Simulation summary

Formula, Space group, Functional, Result
GaSiTe4, "I-4, #82", r2SCAN+rVV10, number of electrons in occupied 5p states per Te atom 4.2; occupied Te 5p band centre relative to E_F -2.33 eV
Ti2Mo4Ge3C3, "C2/c, #15", DFT-r2SCAN, number of electrons in occupied 3d states per Ti atom 2.9; occupied Ti 3d band centre relative to E_F -2.92 eV; number of electrons in occupied 4d states per Mo atom 5.2; occupied Mo 4d band centre relative to E_F -3.58 eV; number of electrons in occupied 4s states per Ge atom 1.4; occupied Ge 4s band centre relative to E_F -9.11 eV
LaCdB5O10, "P21/c, #14", DFT-r2SCAN, number of electrons in occupied 2p states per B atom 1.1; barycentre of the filled part of the B 2p band referenced to the valence band edge E_v -5.19 eV; number of electrons in occupied 2p states per O atom 4.9; barycentre of the filled part of the O 2p band referenced to the valence band edge E_v -2.99 eV
CaRuSi2, "P21/m, #11", DFT-r2SCAN, number of electrons in occupied 4d states per Ru atom 7.7; occupied Ru 4d band centre relative to E_F -2.69 eV; number of electrons in occupied 3p states per Si atom 3.0; occupied Si 3p band centre relative to E_F -3.43 eV
Zr2Pd3Pt3, "Pmmm, #47", DFT-r2SCAN, number of electrons in occupied 4d states per Zr atom 2.8; occupied Zr 4d band centre relative to E_F -4.35 eV; number of electrons in occupied 4d states per Pd atom 9.2; occupied Pd 4d band centre relative to E_F -4.16 eV; number of electrons in occupied 5d states per Pt atom 9.0; occupied Pt 5d band centre relative to E_F -4.40 eV
K2CoSi3O8, "P1, #1", r2SCAN+U, number of electrons in occupied 3p states per K atom 6.0; barycentre of the filled part of the K 3p band referenced to the valence band edge E_v -12.68 eV; number of electrons in occupied 3d states per Co atom 7.2; barycentre of the filled part of the Co 3d band referenced to the valence band edge E_v -2.36 eV; number of electrons in occupied 3p states per Si atom 0.9; barycentre of the filled part of the Si 3p band referenced to the valence band edge E_v -5.78 eV
TaSeS, R3m, r2SCAN+rVV10, number of electrons in occupied 5d states per Ta atom 3.8; number of electrons in occupied 4p states per Se atom 4.3; occupied Se 4p band centre relative to E_F -3.03 eV; number of electrons in occupied 3p states per S atom 4.4; occupied S 3p band centre relative to E_F -3.62 eV
Hf6FeBi2, "P-62m, #189", DFT-r2SCAN, number of electrons in occupied 5d states per Hf atom 3.1; occupied Hf 5d band centre relative to E_F -1.93 eV; number of electrons in occupied 3d states per Fe atom 6.8; occupied Fe 3d band centre relative to E_F -2.27 eV; number of electrons in occupied 6s states per Bi atom 1.5; occupied Bi 6s band centre relative to E_F -12.12 eV